NbVAl in Imma
functional: SevenNet-0 (machine-learned potential)
remark: doubtful: it relaxed to a cell whose proportions differ from the given one's by over 8%
volume: 16 Å³/atom

ordered Si0.5Ge0.25Sn0.25 in No. 156, (10-10) in-plane biaxial strain of -1%
functional: WC
mean density of states in a window of roughly ±0.2 eV centred on EF: 0.132 states/eV per atom
E_strain: 2.137 meV per atom
half-trace of the in-plane stress tensor (compression negative): -1.428 GPa